Calculated properties

3R beta-CuCNS (R3m), Mo substituting for Cu, 1 in 8; HSE06 (remark: doubtful: the run may have ended in a false, metastable or unconverged electronic or spin state); computed widest DOS gap near the Fermi level E_F 0.726 eV; computed gap between the highest occupied and lowest unoccupied levels 0.000 eV [observed: CuCNS (β, R3m): optical gap 3.6 eV (p-type, absorption edge at 345 nm, diffuse reflectance)]
monoclinic scandium indium gallium nitride (ScIn4GaN6) (Cm, No. 8); HSE06; computed widest DOS gap near the Fermi level E_F 1.568 eV; computed gap between the highest occupied and lowest unoccupied levels 1.568 eV
orthorhombic magnesium silver fluoride (Mg2AgF5) (Cmcm, No. 63), neutral V_F (site 3 of 3), 48-atom supercell; HSEsol; computed widest DOS gap near the Fermi level E_F 2.184 eV; computed gap between the highest occupied and lowest unoccupied levels 0.889 eV; net μ_spin per cell 1 Bohr magnetons; maximum local spin moment 0.097 Bohr magnetons
chalcopyrite cadmium silicon arsenide (I-42d, No. 122), Mn_Si, x_Mn = 6.25%; HSE06; computed widest DOS gap near the Fermi level E_F 0.887 eV; net μ_spin per cell 3 Bohr magnetons; maximum local spin moment 4.019 Bohr magnetons [observed: undoped CdSiAs2 (chalcopyrite, I-42d): band gap 1.55 eV]